Calculations on an O atom (neighbours Ga at 1.87 Å (which has 4 O), Ga at 1.88 Å (4 O), In at 2.20 Å (6 O)) in a-InGaZnO4 (cooling rate 270 K/ps) (non-defective cell, melt-quench realization 2, spectrum broadened by 1 eV, photon energies calibrated using the experimental ZnO peak) with LAK with a full core hole on r²SCAN geometries (remark: not checked against measurements; a learned potential made the glass) yield a maximum cross-section σ_max of the 1st of 3 O K-edge absorption peaks of 1.08 Mb, an O K-edge XAS intensity at the top of peak 2 of 3 (as a cross section) of 0.96 Mb and a σ_peak (O K-edge XAS, peak 3 of 3) of 0.32 Mb.

Calculations on a Mg atom (bonded to 6 C, and to 2 O of the surface) of intact adsorbed MgCp2 on amorphous SiO2 bearing 4.1 OH groups per square nanometer (adsorbed at a surface density of 0.69 × 10¹⁴ per cm²) with r²SCAN+rVV10 (remark: one small patch, and a learned potential made the glass; the surface is metastable, as it has a lower form; partly dissociated, with a bond stretched by over 18%) yield a distance from Mg to its nearest bonded C neighbour of 2.36 Å, a largest bond length d(Mg–C) of 2.40 Å, a length of the shortest bond from magnesium to surface oxygen of 2.04 Å, a longest adsorbate–surface Mg–O bond of 2.10 Å and a perpendicular height above the outermost heavy atom of the adsorbate-free substrate of 0.4 Å.